First-principles data

crystal  system  functional  remark  result
5-atom Mo nucleus on a Cu(111) substrate  lowest-energy 3D or upright configuration  r²SCAN+rVV10  -  shortest Mo-Mo distance within the cluster 2.28 Å; shortest distance to a surface Cu atom 2.55 Å; net Bader charge on the cluster 1.11 e; net Hirshfeld spin moment on the cluster 0.0 μB; adhesion energy against the free cluster frozen in this shape (positive if bound) 9.68 eV
2-atom Mo nucleus on a Pt(111) substrate  most stable isomer lying flat on the surface  r²SCAN+rVV10  the program warned about an electronic state  shortest Mo-Mo distance within the cluster 2.18 Å; shortest distance to a surface Pt atom 2.42 Å; net Bader charge on the cluster 1.42 e; net Hirshfeld spin moment on the cluster 0.0 μB; adhesion energy against the free cluster frozen in this shape (positive if bound) 6.92 eV
a 5-atom Mo cluster on bare β-Si3N4(0001)  lowest flat-lying form  r²SCAN+rVV10  the surface is metastable, as it has a lower form; the flat form isn't level  shortest Mo-Mo distance within the cluster 2.32 Å; shortest distance to a surface N atom 2.00 Å; net Bader charge on the cluster 3.70 e; net Hirshfeld spin moment on the cluster 5.4 μB; adhesion energy against the free cluster frozen in this shape (positive if bound) 19.45 eV
a 5-atom Mo cluster on bare ZrN(100)  lowest flat-lying form  r²SCAN+rVV10  -  shortest Mo-Mo distance within the cluster 2.37 Å; shortest distance to a surface N atom 2.02 Å; net Bader charge on the cluster -0.44 e; net Hirshfeld spin moment on the cluster 2.8 μB; adhesion energy against the free cluster frozen in this shape (positive if bound) 12.09 eV